DFT results

crystal	symmetry	case	theory	remark	result
amorphous In-Ga oxide (In:Ga = 1:2)	-	O atom (neighbours Ga at 1.86 Å (which has 4 O), Ga at 1.91 Å (4 O), In at 2.16 Å (5 O)), defect-free, quenched sample 1	r2SCAN ΔSCF	not checked against measurements; a learned potential made the glass	O 1s BE shift vs. mean O BE of the defect-free film 0.47 eV
clean Ru(0001)	-	O atom (bonded to C, and to 2 Ru of the surface) of intact adsorbed butanal, adsorbed at a surface density of 0.99 × 10¹⁴ per cm²	r2SCAN ΔSCF on r2SCAN+rVV10 geometries	not checked against measurements	core-level O 1s binding-energy shift (relative to O bonded to C in gaseous butanal, after adding the adsorbate-free surface's work function) -2.28 eV; initial-state part of the O 1s shift (relative to O bonded to C in gaseous butanal, after adding the adsorbate-free surface's work function) 2.07 eV; final-state (screening) part of the O 1s shift (relative to O bonded to C in gaseous butanal, after adding the adsorbate-free surface's work function) -4.35 eV
bare TiN(100)	-	O atom (in C5H9O2; bonded to C, and to Ti of the surface; one of 2 alike) of reacted tBuCOOH (split into C5H9O2 (on Ti) and H (on Ti)), coverage 0.86 per nm²	PBEsol ΔSCF on r2SCAN+rVV10 geometries	not checked against measurements; other products may be lower	core-level O 1s binding-energy shift (relative to O bonded to C in gaseous tBuCOOH, after adding the adsorbate-free surface's work function) -3.05 eV
amorphous HfO$_{2}$ on single-layer WSe$_{2}$	-	O atom (bonded to 2 Hf at 1.93 to 1.96 Å with an angle of 111°; 1.8 Å into the amorphous HfO2 from the interface) in a stack	r2SCAN ΔSCF on HSE06+D3(BJ) geometries	atoms' shifts narrowly missed their lab check; one small model of the interface	core-level shift (CLS) of O 1s from its mean binding energy at interior sites of the amorphous HfO$_{2}$ -0.86 eV
beta-Ga2O3	C2/m	Si on Ga's site next to a vacancy of Ga, charge -2, on the Ga site with 4 O at 1.84 to 1.87 Å, atom: O with 1 Si at 1.75 Å and 2 Ga at 1.95 Å, 1.7 Å from the defect	r2SCAN ΔSCF	such values missed their lab check	oxygen 1s core-electron binding energy minus its value at the same site in the defect-free lattice -0.87 eV; O 1s XPS chemical shift vs. the mean of all oxygen sites in the defect-free crystal -1.09 eV; initial-state contribution to the O 1s core-level shift relative to the same site in the perfect crystal -1.12 eV; final-state contribution to the O 1s core-level shift relative to the same site in the perfect crystal 0.25 eV
sapphire (Al$_{2}$O$_{3}$)	-	$\mathrm{Hf_{Al}}$ center, charge -1, atom: O with 3 Al at 1.85 to 1.99 Å and 1 Hf at 2.22 Å, 2.2 Å from the defect	HSE06 ΔSCF on r2SCAN geometries	such values missed their lab check	ΔBE(O 1s) vs. defect-free bulk -0.50 eV
a-In$_{2}$O$_{3}$	-	O atom (of a hydroxyl; neighbours In at 2.14 Å (which has 6 O), In at 2.17 Å (6 O), In at 2.20 Å (5 O); H at 1.044 Å; 1.04 Å from the defect) at interstitial H (charge +1; as a hydroxyl; nearest metals In at 2.5 Å, In at 2.6 Å, In at 2.7 Å, In at 2.7 Å and In at 2.7 Å)	LAK ΔSCF on r2SCAN geometries	a learned potential made the glass; without the cell's charged background, about 0.2 eV higher per unit of positive charge	O 1s BE shift vs. mean O BE of the defect-free film 1.12 eV
indium gallium oxide (amorphous, 1 In per 1 Ga)	-	O atom (neighbours Ga at 1.89 Å (which has 4 O), In at 2.05 Å (4 O), In at 2.10 Å (5 O); 2.53 Å from the defect) at an O vacancy (charge +2; the missing O was bonded to 3 In and 1 Ga; nearest metals In at 2.2 Å, Ga at 2.3 Å, In at 2.5 Å, In at 2.6 Å and Ga at 3.8 Å)	LAK ΔSCF on r2SCAN geometries	not checked against measurements; a learned potential made the glass; without the cell's charged background, about 0.2 eV higher per unit of positive charge	O 1s BE shift vs. mean O BE of the defect-free film 0.95 eV
clean monoclinic HfO$_{2}$(-111) surface	-	O atom (in HO2; bonded to H and O, and to Hf of the surface) of reacted H2O2 (split into HO2 (on Hf) and H (on O)), adsorbed at a surface density of 0.76 × 10¹⁴ per cm²	PBEsol ΔSCF on r2SCAN+rVV10 geometries	not checked against measurements; other products may be lower; less sure, as electrons probably drifted into a level that the hole pulls down	O 1s XPS chemical shift vs. O bonded to both H and O in the free H$_{2}$O$_{2}$ molecule -2.17 eV
amorphous multicomponent oxide with In, Ga and Zn cations in a mole ratio of 2:1:2	-	O atom (neighbours Ga at 1.83 Å (which has 4 O), Ga at 1.86 Å (3 O), Zn at 1.93 Å (4 O); 2.71 Å from the defect) at an O vacancy (charge 0; the missing O was bonded to 3 In and 1 Ga; nearest metals Ga at 1.8 Å, In at 2.0 Å, In at 2.4 Å, In at 2.5 Å and Ga at 3.5 Å)	r2SCAN ΔSCF	not checked against measurements; a learned potential made the glass	O 1s BE shift vs. mean O BE of the defect-free film 0.49 eV
HfO$_{2}$ on the In-terminated InP(001) surface	-	O atom (bonded to 4 Hf at 2.08 to 2.24 Å; 4.0 Å into the amorphous HfO2 from the interface) in a stack	r2SCAN ΔSCF on HSE06 geometries	atoms' shifts narrowly missed their lab check; one small model of the interface	core-level shift (CLS) of O 1s from its mean binding energy at interior sites of the amorphous HfO$_{2}$ 0.36 eV
Ir(111)-(2×2) with 0.25 ML of O in fcc sites	-	O atom (in C6H5CoO; bonded to C, and to Ir of the surface) of reacted CoCp(CO)2 (split into C6H5CoO (on Ir) and CO (on Ir)), adsorbed at a surface density of 0.98 × 10¹⁴ per cm²	RPBE ΔSCF on r2SCAN+rVV10 geometries	not checked against measurements; other products may be lower	core-level O 1s binding-energy shift (relative to O bonded to C in gaseous CoCp(CO)2, after adding the adsorbate-free surface's work function) -2.35 eV
amorphous In-Ga-Zn oxide (In:Ga:Zn = 3:2:1)	-	O atom (neighbours Ga at 1.84 Å (which has 4 O), Ga at 2.10 Å (5 O), In at 2.26 Å (5 O), In at 2.43 Å (6 O); 3.83 Å from the defect) at an O vacancy holding one H (charge +1; as H on metal; the missing O was bonded to 2 In and 1 Zn; nearest metals In at 1.9 Å, Zn at 2.3 Å, In at 2.6 Å, Ga at 2.9 Å and Ga at 3.3 Å)	LAK ΔSCF on r2SCAN geometries	not checked against measurements; a learned potential made the glass; includes a lasting rearrangement of the glass; without the cell's charged background, about 0.2 eV higher per unit of positive charge	O 1s BE shift vs. mean O BE of the defect-free film 0.31 eV
bare amorphous InGaZnO4	-	O atom (in ClMoO2; bonded to Mo, and to Ga of the surface) of reacted MoO2Cl2 (split into ClMoO2 (on Ga and O) and Cl (on Zn)), coverage 0.86 per nm²	HSE06 ΔSCF on r2SCAN+rVV10 geometries	not checked against measurements; one small patch, and a learned potential made the glass; other products may be lower	O 1s core-level shift with respect to Mo-bound O in gaseous MoO$_{2}$Cl$_{2}$ -0.26 eV
α-quartz SiO$_{2}$	-	$\mathrm{S_{O}}$-$\mathrm{O_{i}}$, charge 0, atom: O with 1 Si at 1.63 Å and 1 S at 1.69 Å, 1.7 Å from the defect	HSE06 ΔSCF on r2SCAN geometries	such values missed their lab check	ΔBE(O 1s) vs. defect-free bulk -0.06 eV
amorphous multicomponent oxide with In, Ga and Zn cations in a mole ratio of 1:1:2	-	O atom (neighbours Zn at 1.88 Å (which has 4 O), Zn at 2.04 Å (4 O), In at 2.12 Å (6 O), Zn at 2.14 Å (5 O)), sample 6, generated by quenching, no defect introduced	HSE06 ΔSCF on r2SCAN geometries	not checked against measurements; a learned potential made the glass	O 1s BE shift vs. mean O BE of the defect-free film 0.02 eV
B4 ZnO	-	$\mathrm{V_{O}}$ center, charge +2, atom: O with 4 Zn at 1.90 to 2.01 Å, 3.2 Å from the defect	HSE06 ΔSCF on r2SCAN geometries	such values missed their lab check	ΔBE(O 1s) vs. defect-free bulk 1.04 eV
amorphous multicomponent oxide with In, Ga and Zn cations in a mole ratio of 2:2:1	-	O atom (neighbours Ga at 1.82 Å (which has 4 O), Ga at 2.06 Å (5 O), Zn at 2.06 Å (4 O), In at 2.25 Å (6 O)), sample 7, generated by quenching, no defect introduced	LAK ΔSCF on r2SCAN geometries	not checked against measurements; a learned potential made the glass	O 1s BE shift vs. mean O BE of the defect-free film 0.34 eV
clean Co(0001)	-	O atom (bonded to C, and to 3 Co of the surface) of intact adsorbed MeCHO, adsorbed at a surface density of 1.19 × 10¹⁴ per cm²	RPBE ΔSCF on r2SCAN+rVV10 geometries	not checked against measurements	core-level O 1s binding-energy shift (relative to O bonded to C in gaseous MeCHO, after adding the adsorbate-free surface's work function) -2.21 eV
anatase TiO$_{2}$	-	$\mathrm{H_{i}}$-$\mathrm{H_{i}}$, charge +2, atom: O with 1 H at 0.98 Å and 3 Ti at 2.09 to 2.20 Å, 1.0 Å from the defect	PBEsol ΔSCF on r2SCAN geometries	such values missed their lab check	ΔBE(O 1s) vs. defect-free bulk 1.73 eV
amorphous HfO$_{2}$ on single-layer MoS$_{2}$	-	O atom (bonded to 2 Hf at 1.99 to 2.02 Å with an angle of 153°; 1.7 Å from the defect's centre; 2.4 Å into the amorphous HfO2 from the interface) at an O vacancy (charge +2; 2.1 Å into the amorphous HfO2 from the interface) in a stack	r2SCAN ΔSCF on HSE06+D3(BJ) geometries	atoms' shifts narrowly missed their lab check; one small model of the interface; not converged with the cell's size	defect-induced shift in the O 1s binding energy of the same atom 0.30 eV
amorphous multicomponent oxide with In, Ga and Zn cations in a mole ratio of 1:3:2	-	O atom (neighbours Ga at 1.84 Å (which has 4 O), Ga at 1.92 Å (3 O), In at 2.14 Å (5 O); 3.29 Å from the defect) at an O vacancy holding one H (charge -1; as H on metal; the missing O was bonded to 3 Ga; nearest metals Ga at 1.6 Å, Ga at 1.8 Å, Ga at 2.1 Å, Ga at 3.4 Å and Ga at 3.6 Å)	LAK ΔSCF on r2SCAN geometries	not checked against measurements; a learned potential made the glass; metals trap two of the electrons, and in HSE06 such forms are almost never as stable as charge +1; without the cell's charged background, about 0.2 eV higher per unit of positive charge	O 1s BE shift vs. mean O BE of the defect-free film -0.28 eV
amorphous Al$_{2}$O$_{3}$ on single-layer MoS$_{2}$	-	O atom (bonded to 3 Al at 1.72 to 1.82 Å; 2.4 Å from the defect's centre; 2.6 Å into the amorphous Al2O3 from the interface) at an O dangling bond (backed by one Al) (charge -1; 1.3 Å into the amorphous Al2O3 from the interface) in a stack	HSE06 ΔSCF on HSE06+D3(BJ) geometries	atoms' shifts narrowly missed their lab check; one small model of the interface	O 1s BE shift (reference: mean peak position inside the amorphous Al$_{2}$O$_{3}$, defect absent) -0.10 eV
amorphous multicomponent oxide with In, Ga and Zn cations in a mole ratio of 1:3:6	-	O atom (of a hydroxyl; neighbours Zn at 2.04 Å (which has 5 O), Zn at 2.09 Å (4 O), In at 2.15 Å (6 O); H at 1.028 Å; 1.03 Å from the defect) at interstitial H (charge +1; as a hydroxyl; nearest metals Zn at 2.5 Å, Zn at 2.7 Å, In at 2.7 Å, Zn at 2.7 Å and Ga at 2.8 Å)	r2SCAN ΔSCF	a learned potential made the glass; includes a lasting rearrangement of the glass; without the cell's charged background, about 0.2 eV higher per unit of positive charge	O 1s BE shift vs. mean O BE of the defect-free film 0.47 eV